Calculated properties

At the PET-OMAD-S (machine-learned potential) level, MoPt2-type CrNi2 shows a volume of 10.5 Å³ per atom.
At the PBEsol level, Au2Cd3 in #164 shows a volume of 20.6 Å³ per atom.
According to r²SCAN, Mg2Pb3 in #166 has a volume of 27.3 Å³ per atom.
At the LDA level, Ti2SnAsTe2 in #115 shows a volume of 20.1 Å³ per atom.
At the PBEsol level, Ag3InGa2S6 in #12 (remark: doubtful: it relaxed to a cell whose proportions differ from the given one's by over 8%) shows a volume of 21.1 Å³ per atom.
At the HISS level, HgGaAsS in R3m shows a volume of 23.7 Å³ per atom.
At the r²SCAN level, SrAlO3 in #221 shows a volume of 10.9 Å³ per atom.
According to r²SCAN+D3(BJ), N in #71 (at 1.5 GPa) has a volume of 16.3 Å³ per atom.